First-principles data

Q: What does HSE06 give for Li on Al's site in wurtzite AlN in P63mc (charge +1, spin 3/2, about C3v symmetry, nucleus: N with 4 Al at 1.88 to 1.90 Å, 2.93 Å from the atom with the most spin, mean of 6 alike)?
A: The isotropic ¹⁴N hfcc is 0.79 MHz, the dipolar hyperfine coupling T of ¹⁴N (A∥ = A$_{iso}$ + 2T) is 0.85 MHz, the ¹⁴N nuclear quadrupole coupling constant is 0.20 MHz, the η is 0.38, the Voronoi atomic spin population ρ is 0.043 electrons and the s-projected spin magnetization within the atom's PAW sphere is 0.001 electrons.

Q: What does DD-PBE0 on HSE06 geometries give for boron-site silicon in zinc-blende BN (charge 0, spin 1/2, about C3v symmetry, nucleus: N with 4 B at 1.57 Å, 2.99 Å from the atom with the most spin, mean of 3 alike) (remark: this charge is never the stable one; the cell is far too small for this state)?
A: The isotropic ¹⁴N hfcc is 18.1 MHz, the dipolar hyperfine coupling T of ¹⁴N (A∥ = A$_{iso}$ + 2T) is 0.03 MHz, the ¹⁴N nuclear quadrupole coupling constant is 0.23 MHz and the Voronoi atomic spin population ρ is 0.005 electrons.